Computed values

Q: What does r2SCAN with the gap of HSE06, with independent particles give for Lu₃TaO₇ (C222₁) (gap: HSE06, wavelength: 1460, pitch: 656, height: 1168)?
A: The refractive index n of the film at 1460 nm is 2.02 and the imaginary refractive index k of the film at 1460 nm is 0.00.

Task: estimate the DFT (r2SCAN) result for VWNi₆ (Pmm2).
Answer: transport spin polarisation P_t (negative for minority spin) 0.00 %, smallest principal plasma frequency 2.08 eV, largest principal plasma frequency 3.91 eV, ρλ 14.7 10⁻¹⁶ Ω m², resistivity–mean free path product along the most favorable axis 9.0 10⁻¹⁶ Ω m² and highest ρλ among the transport axes 27.8 10⁻¹⁶ Ω m²

Q: What does DFT (r2SCAN) give for CuNbO₃(110) surface (C2/m)?
A: The VBM depth below vacuum is 6.37 eV.

Task: estimate the r2SCAN+rVV10 result for Ba₄SnSb (I4₁/amd).
Answer: maximum local moment m_max 0.05 μB, μ_0M 0.04 T and spin polarization ratio at the Fermi energy (absolute value) 45 %

Task: estimate the DFT (r2SCAN) result for NbMo6 (R-3m).
Answer: root-mean-square Fermi speed ⟨v_F²⟩^(1/2) 8.08 10⁵ m/s, plasma frequency ω_p along a 7.15 eV, unscreened plasma frequency along b 7.15 eV and ω_p,c 7.63 eV

Q: What does r2SCAN+rVV10 give for KSnSb (P6₃mc)?
A: The lattice thermal conductivity along the a axis at room temperature from the Boltzmann transport equation with r2SCAN is 2.79 W/m·K, the component of the lattice thermal conductivity tensor along b at room temperature (DFT-r2SCAN, BTE) is 2.79 W/m·K, the r2SCAN BTE lattice thermal conductivity along c at room temperature is 1.62 W/m·K, the κ-weighted median phonon MFP (r2SCAN, BTE, 300 K) is 35.2 nm, the lattice contribution to the thermal conductivity at room temperature (directional average, single isotope per element, r2SCAN + BTE) is 2.42 W/m·K and the 4-phonon to total scattering rate ratio for heat-carrying modes (phonon BTE, r2SCAN, 300 K) is 16.9 %.

Task: estimate the DFT (r2SCAN) result for Zr₅Sn₃ (P6₃/mcm).
Answer: incompressibility 111 GPa

Task: estimate the DFT (r2SCAN) result for BaSrGdBiO₆ (P1̄).
Answer: E_f -2.62 eV atom⁻¹

Task: estimate the r2SCAN+U+rVV10 result for Y₃VO₆ (R3̄) (remark: without scattering by spins).
Answer: lattice thermal conductivity along the a axis at room temperature from the Boltzmann transport equation with r2SCAN+U 5.38 W/m·K, r2SCAN+U phonon thermal conductivity in the b direction at room temperature from the Boltzmann transport equation 5.38 W/m·K, lattice thermal conductivity along the c axis at room temperature (BTE, r2SCAN+U) 4.98 W/m·K, directionally averaged isotopically pure lattice thermal conductivity κ_lat at room temperature from the Boltzmann transport equation with r²SCAN+U 5.24 W/m·K and lattice thermal conductivity along the most conductive direction at room temperature (BTE, r2SCAN+U) 5.38 W/m·K

Task: estimate the r2SCAN+rVV10 result for ZnIn₂TeSe₃ (P2/m).
Answer: G 17 GPa and E 43 GPa

Task: estimate the DFT (r2SCAN) result for Hf₃Nb₂Ga₃ (P6₃/mcm).
Answer: magnetic moment per atom 0.00 Bohr magnetons per atom

Q: What does hybrid DFT (HSE06) give for Ag3AsSe4 (Pmn21)?
A: The calculated E_g (direct) is 0.96 eV.

Task: estimate the r2SCAN+U result for inverse spinel NiFe2O4 (Imma) (gap: HSE06, wavelength: 589, thickness: 50).
Answer: calculated Kane parameter E_p for the transition across the lowest direct bandgap 0.54 eV

Task: estimate the DFT (r2SCAN) result for Ta₂Mo (I4/mmm).
Answer: magnetic moment per atom 0.00 Bohr magnetons per atom

Q: What does r2SCAN+rVV10 give for RbHfSe2 (P-3m1)?
A: The E_f is -1.44 eV atom⁻¹.

Q: What does DFT (r2SCAN) give for YCoSi₂ (Cmcm)?
A: The frequency increase Δω of the highest Raman mode on a linear contraction of 1% is 23.0 1/cm.

Q: What does DFT (r2SCAN) give for LuSb3O6 (R-3)?
A: The maximum zone-center phonon frequency without the nonanalytic correction is 687 1/cm, the dS/dΩ of the strongest Raman line within 120–400 cm⁻¹ is 355.2 10⁻⁹ per cm and steradian, the area of the dominant Raman band in the 120–400 cm⁻¹ window normalised to the whole-spectrum area is 10 % and the total Raman dS/dΩ (non-LO modes, 120–400 cm⁻¹) is 1638.7 10⁻⁹ per cm and steradian.

Q: What does r2SCAN+U give for AgNiCo₃O₈ (C2/m)?
A: The thermal-conductivity-weighted median phonon mean free path Λ_50 at room temperature (Boltzmann transport, r2SCAN with Hubbard U) is 29.7 nm and the r2SCAN+U BTE 4ph share of heat-carrying phonon scattering at room temperature is 7.5 %.

Q: What does DFT (r2SCAN) give for Hg₄OS₃ (P4̄3m)?
A: The magnetic moment per atom is 0.00 Bohr magnetons per atom.

Q: What does Boltzmann equation in r2SCAN give for BeGeP₂ (I4̄2d)?
A: The relative coherence contribution to the lattice thermal conductivity at room temperature (BTE, r2SCAN) is 0.34 %, the max/min LTC anisotropy at room temperature (DFT-r2SCAN + BTE) is 1.05, the minimum principal component of κ_ph(300 K) from the BTE at the r²SCAN level is 66.40 W/m·K, the mean relative phonon linewidth at room temperature (BTE, r2SCAN) is 0.21 % and the Tr(κ_L)/3 at room temperature from DFT (r2SCAN) and the Boltzmann transport equation is 67.57 W/m·K.

Q: What does DFT (r2SCAN) give for AgPtF₆ (P1̄)?
A: The G is 13 GPa and the E is 35 GPa.

Task: estimate the DFT (r2SCAN) result for Sc₆TeO₁₂ (R3̄).
Answer: optical dielectric constant 4.34, frequency of the lowest-lying optic mode at the zone centre 154 1/cm, frequency of the highest optical mode at the Γ point (LO–TO splitting included) 767 1/cm and mean polar phonon frequency 251 1/cm

Q: What does r2SCAN+rVV10, Reuss's bound at 300 K give for HfBi₂ (Pnnm)?
A: The r2SCAN+rVV10 bulk modulus (Reuss average) at room temperature is 75.7 GPa.

Task: estimate the r2SCAN+rVV10 result for Y₅AlTe₄ (I4/m).
Answer: magnetic moment per atom 0.00 Bohr magnetons per atom